With DFT (r2SCAN), we obtain for Cs1 Ir1 S2 (R3m) an elastic constant C13 of 38.91 GPa, an elastic constant C33 of 112.4 GPa, an elastic constant C44 of 31.16 GPa, a Poisson's ratio (Hill average) of 0.268, a longitudinal speed of sound in a polycrystal of 4.287 km/s and a transverse speed of sound in a polycrystal of 2.413 km/s.
With r2SCAN+rVV10, we obtain for Bi1 H1 In1 K1 (P3m1) an elastic constant C13 of 11.56 GPa, an elastic constant C33 of 21.00 GPa, an elastic constant C44 of 14.54 GPa, a Poisson's ratio (Hill average) of 0.230, a longitudinal speed of sound in a polycrystal of 2.790 km/s and a transverse speed of sound in a polycrystal of 1.653 km/s.